First-principles data

## L12 Mn3Sb [Pm-3m]
r2SCAN results
nearest-neighbour Mn–Mn distance: 2.84 angstrom
shortest Mn–Sb distance: 2.84 angstrom

## WCrO4 [P2_1/c]
r2SCAN+U results
shortest W–O distance: 1.95 angstrom
shortest Cr–O distance: 1.99 angstrom

## VZrRbF7 [Cmcm]
r2SCAN+U results
shortest Zr–F distance: 2.03 angstrom
shortest V–F distance: 2.05 angstrom
shortest Rb–F distance: 2.87 angstrom

## C12H16Br2N4NiO4 [P2_1/c]
r2SCAN+rVV10 results
shortest H–O distance: 0.98 angstrom
shortest N–H distance: 1.02 angstrom
shortest H–C distance: 1.08 angstrom
shortest C–O distance: 1.25 angstrom
shortest N–C distance: 1.32 angstrom
shortest N–Ni distance: 2.01 angstrom